Computed values

4H-carborundum (P63mc, #186), complex of a vanadium substitutional on Si and an As substitutional on Si, 4H polytype, charge 0, spin 1, on the hexagonal site of Si and the quasi-cubic site of Si, about Cs symmetry, nucleus: Si with 4 C at 1.83 to 1.91 Å, 3.1 Å from the atom with the most spin, mean of 2 alike / HSE06 / integrated spin magnetization in the atom's Voronoi volume: 0.008 electrons / s-orbital spin population in the atom's PAW sphere: 0.003 electrons / p contribution to the site's PAW-sphere spin magnetisation: 0.004 electrons / Nd↑ − Nd↓ in the atom's PAW sphere: -0.001 electrons
HfO2 (Pca21), La on Hf's site next to Ta on Hf's site, charge -1, spin 1/2, about C1 symmetry, nucleus: Hf with 7 O at 2.03 to 2.27 Å, 3.43 Å from the atom with the most spin / HSE06 (remark: the electron may be partly the host's own) / integrated spin magnetization in the atom's Voronoi volume: 0.001 electrons / Nd↑ − Nd↓ in the atom's PAW sphere: 0.001 electrons